At the DFT-LDA level, orthorhombic B$_2$S$_3$ in Cmc2$_1$ (-0.5% [100] uniaxial strain) shows an elastic strain energy of 0.213 meV per atom and a uniaxial stress (+ tensile, − compressive) of -0.907 GPa. At the DFT (PBEsol) level, AgAlSe2 in P3m1 (+1.5% uniaxial strain along [1-100], other dimensions held) shows an elastic strain energy of 1.457 meV per atom and a uniaxial stress (+ tensile, − compressive) of 1.514 GPa. At the PET-OMAD-S (machine-learned potential) level, tetragonal HfO$_2$ ((110) biaxial strain, ε = +3%) shows an elastic strain energy of 22.68 meV per atom and an average in-plane stress (σ$_{xx}$ + σ$_{yy}$)/2 (tensile > 0) of 10.38 GPa. At the DFT (PBEsol) level, orthorhombic BaYCuS$_3$ in Cmcm (strained +1.12% in shear between [001] and [010]) shows an elastic strain energy of 0.095 meV per atom and a τ$_{shear}$ of 0.125 GPa. According to PET-OMat-S (machine-learned potential), B3 BeS (+1% [001] uniaxial strain) has an elastic strain energy of 0.568 meV per atom and a uniaxial stress (+ tensile, − compressive) of 1.246 GPa. According to PET-OMAD-S (machine-learned potential), B2 CoGa in Pm-3m (+1% uniaxial strain along [001]) has an elastic strain energy of 0.221 meV per atom and a uniaxial stress (+ tensile, − compressive) of 0.499 GPa. According to DFT-LDA, trigonal MgZn$_2$S$_3$ in P3m1 ((0001) biaxial strain, ε = -0.5%) has an elastic strain energy of 0.456 meV per atom and an average in-plane stress (σ$_{xx}$ + σ$_{yy}$)/2 (tensile > 0) of -0.740 GPa. According to r2SCAN meta-GGA, rhombohedral In$_3$Al$_2$Sb$_2$As$_3$ in R3m (+1% [1$\bar{1}$00] uniaxial strain) has an elastic strain energy of 0.661 meV per atom and a uniaxial stress (+ tensile, − compressive) of 0.762 GPa. According to r2SCAN meta-GGA, Ag4Cl3Br in I-42m (+1.5% uniaxial strain along [001]) has an elastic strain energy of 0.031 meV per atom and a uniaxial stress (+ tensile, − compressive) of 0.024 GPa. At the DFT (PBEsol) level, rhombohedral CdCN$_2$ in R$\bar{3}$m (strained +3.6% in shear between [11$\bar{2}$0] and [1$\bar{1}$00]) shows an elastic strain energy of 1.544 meV per atom and a τ$_{shear}$ of 1.047 GPa. According to PET-OMat-S (machine-learned potential), orthorhombic Sc$_2$Ru$_2$Al in Immm ((001) biaxial strain, ε = +1.6%) has an elastic strain energy of 6.970 meV per atom and an average in-plane stress (σ$_{xx}$ + σ$_{yy}$)/2 (tensile > 0) of 3.798 GPa. According to PET-OMAD-S (machine-learned potential), tetragonal Sb$_4$AlNAs$_4$ in I$\bar{4}$ (+0.5% [110] uniaxial strain) (remark: doubtful: the cells may differ in a second way, such as a distortion that only some of them made, so their differences needn't come from the stated change) has an elastic strain energy of -0.085 meV per atom and a uniaxial stress (+ tensile, − compressive) of 0.021 GPa. According to optB88-vdW, Cs2SeI4 in I4/mmm (+2.4% biaxial strain in the (001) plane) has an elastic strain energy of 2.922 meV per atom and an average in-plane stress (σ$_{xx}$ + σ$_{yy}$)/2 (tensile > 0) of 0.375 GPa. According to MACE-MPA-0 (machine-learned potential), V2SiO5 in I41/amd (-3% uniaxial strain along [001]) has an elastic strain energy of 5.090 meV per atom and a uniaxial stress (+ tensile, − compressive) of -4.628 GPa. According to PET-OMat-S+D3(BJ) (machine-learned potential), rhombohedral TeS$_2$ in R$\bar{3}$m (+1.2% [11$\bar{2}$0] uniaxial strain) has an elastic strain energy of 0.716 meV per atom and a uniaxial stress (+ tensile, − compressive) of 0.785 GPa. At the DFT (PBEsol) level, half-Heusler NbRhSn (+1.5% [111] uniaxial strain) shows an elastic strain energy of 2.426 meV per atom and a uniaxial stress (+ tensile, − compressive) of 2.770 GPa.